Calculated properties

A neutral Se vacancy in MnSe (R-3m) (28-atom cell, Se-rich) was studied in PBE (remark: doubtful), where its E$_f$ equals 2.3 eV.

Within r2SCAN, a neutral aluminum antisite on the indium site (Al$_{\mathrm{In}}$) (site 2 of 2) in In$_2$AlGaS$_6$ (#146) (30-atom cell, from the pure elements) (remark: doubtful: it includes the strain energy of another functional's geometry) is found to have an E$_f$ of -1.2 eV.

Within r2SCAN, a neutral lithium interstitial (Li$_{\mathrm{i}}$) in InGaAlAs$_3$ (#44) (30-atom cell, from the pure elements) is found to have an E$_f$ of 0.3 eV.

A neutral missing rhodium atom (v$_{\mathrm{Rh}}$) (next to 10 Pt and 2 Rh) in Pt$_5$Rh$_3$ (#139) (under -0.5% of biaxial strain in the (001) plane, 32-atom cell, Rh-rich) was studied in PBEsol, where its E$_f$ equals 1.0 eV.

Within vdW-DF-C09, a neutral native arsenic interstitial (As$_{\mathrm{i}}$) in zincblende indium(III) arsenide (32-atom cell, As-rich) (remark: doubtful: it includes the strain energy of another functional's geometry) is found to have an E$_f$ of 2.8 eV.

Within RPBE, a neutral silicon antisite on the germanium site (Si$_{\mathrm{Ge}}$) in ordered PtGe$_{0.5}$Si$_{0.5}$ (#99) (32-atom cell, from the pure elements) (remark: doubtful: it includes the strain energy of another functional's geometry) is found to have an E$_f$ of -0.7 eV.

Within PET-OMat-S+D3(BJ) (machine-learned potential), a neutral Ge vacancy in Li2GeTeO6 (R3) (40-atom cell, from the pure elements) is found to have an E$_f$ of 11.0 eV.

A neutral nitrogen antisite on the carbon site (N$_{\mathrm{C}}$) in Hf$_2$CN (#166) (52-atom cell, from the pure elements) was studied in r2SCAN (remark: doubtful: it includes the strain energy of another functional's geometry), where its E$_f$ equals -1.4 eV.